Simulation summary

| crystal | symmetry | system | method | result |
|---|---|---|---|---|
| spinel ZnGa2O4 | Fd-3m | +3% uniaxial strain along [110] | r2SCAN | lowest Γ-point phonon frequency excluding acoustic modes (imaginary reported as negative) 125.7 cm-1 |
| RuNi2Al3 | P-3m1 | - | LDA | electronic density of states near the Fermi level (within about 0.2 eV) 0.500 states/eV per atom |
| B11 TiAg | #129 | +2.4% [100]/[001] shear strain | r2SCAN | electronic density of states near the Fermi level (within about 0.2 eV) 0.407 states/eV per atom; average v$_{F}$ 4.381 10⁵ m/s; strain energy 1.928 meV/atom; tangential stress 1.493 GPa |
| thortveitite-type Sc$_{2}$Si$_{2}$O$_{7}$ | - | P = 6 GPa | revTPSS | theoretical E$_{g}$^dir 4.961 eV |